Crystal, Space group, System, Theory, Remark, Result
V2Te3, No. 12, -, HSE06+D3(BJ), -, density of states within about 0.2 eV of the Fermi level 0.294 states/eV per atom
Ag2HgSiS3Se, No. 8, -, PET-MAD-S 1.6 (machine-learned potential), -, shear modulus (Hill average) 15.26 GPa; Young's modulus (Hill average) 41.52 GPa; Poisson's ratio (Hill average) 0.360; longitudinal speed of sound in a polycrystal 3.547 km/s; transverse speed of sound in a polycrystal 1.657 km/s; elastic Debye temperature 194.9 K
Ca3HfPd4, P4/mmm, "neutral Pd vacancy (8-fold site), 32-atom cell", HSE12, doubtful, density of states within about 0.4 eV of the Fermi level 0.385 states/eV per atom
SrSc2S3O, No. 36, -, MACE-MPA-0 (machine-learned potential), -, transverse speed of sound in a polycrystal 3.082 km/s; elastic Debye temperature 378.1 K
TiWCo3Al3, P-4m2, "Mn substituting for W, 1 in 4", HSE06, doubtful: it includes the strain energy of another functional's geometry, substitution energy -0.38 eV
TaNb2Mo2Si10, No. 69, -, MACE-MPA-0 (machine-learned potential), -, shear modulus (Hill average) 144.3 GPa; Young's modulus (Hill average) 355.5 GPa; Poisson's ratio (Hill average) 0.232; longitudinal speed of sound in a polycrystal 7.905 km/s; transverse speed of sound in a polycrystal 4.670 km/s; elastic Debye temperature 638.4 K
(11-20) LaAuGe surface, No. 187, slab thickness = 4.4 Å, r2SCAN+SOC, doubtful: it includes the strain energy of another functional's geometry, surface energy 1.23 J/m2
SrIrRh2Ga4, No. 166, -, HISS, -, density of states within about 0.2 eV of the Fermi level 0.318 states/eV per atom
BeH2O2, No. 19, "P at the O position (P_O) (site 2 of 2), substitution level 1/16", AM05, doubtful, computed widest gap near the Fermi level 2.457 eV
AlB7P6As2, No. 156, "neutral B on the P site (B_P) (site 1 of 6), 48-atom simulation cell, with respect to the elemental phases", r²SCAN, -, formation energy 2.35 eV
ordered ZrSe1.5Te0.5, No. 8, "2D form, 2-layer", rVV10, -, density of states within about 0.2 eV of the Fermi level 0.146 states/eV per atom
(110) CsAuC2 surface, No. 123, slab thickness = 13.4 Å, HSE06, -, electron affinity 2.36 eV
CoCuAgAl2, No. 63, -, GGA-PBEsol, -, density of states within about 0.4 eV of the Fermi level 0.770 states/eV per atom; spin polarisation near the Fermi level -54.14 %; largest spin moment on one atom 1.639 μB; energy of mixing from CoCu2Al2 and CoAg2Al2 in the I4/mmm structure 26.47 meV/atom
(001) Ta9Nb2 surface, No. 12, slab thickness = 10.9 Å, r²SCAN, -, density of states within about 0.2 eV of the Fermi level 1.279 states/eV per atom
Mg2PbF6, No. 162, -, LDA, -, computed band gap 5.10 eV
(110) TiNb4Mo5 surface, No. 123, slab thickness = 9.0 Å, r²SCAN, -, work function 4.50 eV
(010) IrSbS surface, No. 29, slab thickness = 6.0 Å, GGA-PBEsol, -, electron affinity 4.52 eV
B2NP, P-4m2, "(100) surface, 13.0 Å film", PBEsol+D3(BJ), -, electron affinity 4.69 eV
FrNa2Bi, Pmmn, "(100) surface, 8.2 Å film", GGA-PBEsol, doubtful, work function 3.06 eV
NpCuPO, P4/nmm, "neutral O vacancy, 32-atom cell, from the pure elements", vdW-DF2, doubtful: it includes the strain energy of another functional's geometry, formation energy 4.67 eV
Ni3Ge, No. 194, "neutral Ni on the Ge site (Ni_Ge), 24-atom supercell", HSE06, doubtful, net spin moment of the cell 10.28 μB
ordered ZrPtGe0.5Si0.5, No. 160, -, r²SCAN, -, elastic constant C44 62.50 GPa; Poisson's ratio (Hill average) 0.315; longitudinal speed of sound in a polycrystal 5.109 km/s; transverse speed of sound in a polycrystal 2.656 km/s; elastic Debye temperature 330.1 K
LuFe2Si2, I4/mmm, "(100) surface, 7.7 Å film", HSE06, doubtful, work function 4.29 eV
(11-20) TaVB4 surface, No. 191, slab thickness = 7.6 Å, optPBE-vdW, doubtful: it includes the strain energy of another functional's geometry, surface energy 2.75 J/m2